Simulation summary

reaction Ti(N(CH3)2)(NH3)(Cp)* → Ti(N(CH3)2)(NH2)(Cp)* + H* on N/Ti-terminated TiN(100); RPBE//rev-vdW-DF2; barrier height from the adsorbed reactant to the transition state 0.40 eV
indium gallium zinc oxide (space group R3m), Au incorporated on the Ga sublattice, chemically ordered cell with 1 × 10²⁰ neutral defects per cm³, at 300 K within the relaxation time approximation; PBEsol (partly with r²SCAN force constants) + T-matrix and Boltzmann transport (remark: the same calculation in r2SCAN missed its lab check; the real, disordered material conducts heat much less well); frequency below which phonons carry 50% of the heat 1.3 THz; phonon MFP at 50% thermal conductivity accumulation 210 nm
amorphous Si3N4 with surface densities of 4.3 NH2 and 4.3 NH per nm², reaction N-H* + Ru(tmm)(CO)3 → N-Ru(CO)3(tmm·H)* (Ru(tmm)(CO)3 = tricarbonyl(trimethylenemethane)ruthenium) at a full inhibitor layer of hexafluoroacetylacetone (enol) (bound by Hhfac + NH2* → C5HO2F6* + NH3; 1.7 per nm²), in-plane cell area 1.16 nm², pressure of the gas 10 Pa; transition-state theory on r²SCAN+rVV10 (remark: not checked against measurements; from a constrained structure, not a true saddle; its edge-sharing tetrahedra may be unusually reactive; one patch of a glass that a learned potential made; the slab has a lower form; with estimated vibrations); log10 of the prefactor of the reaction from the adsorbed state in s⁻¹ at 250 °C 13.2; log10 of the rate constant from the adsorbed state in s⁻¹ at 250 °C -14.0
AlMe3 adsorbed on bare Si(111), with adatoms and rest atoms (2×2), coverage 0.65 per nm², intact; RPA@PBEsol//r²SCAN+rVV10 (remark: not checked against measurements; counts from the monomer, though the vapour can be largely dimers; at best metastable, as a reacted form is lower in r2SCAN+rVV10); adsorption energy (negative if bound) -0.91 eV
elementary step CHCHCHCHCO* + O* → CCHCHCHCO* + OH* on Co(0001); optB88-vdW//rev-vdW-DF2 (remark: the same calculation in rev-vdW-DF2 missed its lab check); Ea relative to separately adsorbed reactants 1.21 eV
a-In–Ga–Zn–O with cation ratio In:Ga:Zn = 2:1:2, O atom (neighbours Ga at 1.84 Å (which has 4 O), Ga at 1.90 Å (3 O), In at 2.10 Å (5 O); 2.87 Å from the defect) at an O vacancy holding one H (charge -1; as H on metal; the missing O was bonded to 2 Ga and 1 Zn; nearest metals Zn at 1.7 Å, Ga at 1.8 Å, Ga at 2.6 Å, Zn at 2.9 Å and In at 3.2 Å); r²SCAN (remark: not checked against measurements; a learned potential made the glass; it may ionize in a larger cell; metals trap two of the electrons, and in HSE06 such forms are almost never as stable as charge +1; includes a lasting rearrangement of the glass; without the cell's charged background, about 0.2 eV higher per unit of positive charge; with the core hole its sign may differ); O 1s XPS binding energy shift (initial-state approximation) referenced to the mean of all O sites in the defect-free film 0.02 eV; initial-state oxygen 1s core-electron binding energy minus that of the same atom without the defect -0.87 eV
ZrN (space group Fm-3m), Si on N's site, rich limits set by the pure elements or spontaneous vacancies, ignoring other compounds; PBEsol on r²SCAN geometries (remark: not checked against measurements); Si impurity formation energy in the Zr-rich limit, referenced to bulk Si 2.38 eV; Si impurity formation energy in the N-rich limit, referenced to bulk Si 5.35 eV
adsorbate-free (111) surface of CoSi2 with Si/Co/Si as its top three atomic layers, surface Si atom (bonded to H, 3 Co and 2 Si; level with the adsorbate-free surface's top heavy atom) beside reacted H2 (split into 2 × H (on Co and Si)), adsorbed at a surface density of 0.91 × 10¹⁴ per cm²; r²SCAN ΔSCF on r²SCAN+rVV10 geometries (remark: its lab check passed, but had no case like this; other products may be lower); Si 2p3/2 core-level binding energy relative to EF (calibrated against one experimental peak) 98.90 eV; XPS chemical shift of Si 2p3/2 from the substrate component -0.49 eV; Si 2p3/2 BE shift from the substrate line (initial-state part only) -0.27 eV; Si 2p3/2 final-state shift vs. the substrate line -0.22 eV